HfF₄(1̄11) surface, ligand transfer F* + Hacac → acac* + HF, which hands acac to a top Hf atom (originally bonded to 6 F), 1.78 nm² surface cell; r²SCAN+rVV10; length of the newly formed O-Hf bond in the product 2.04 Å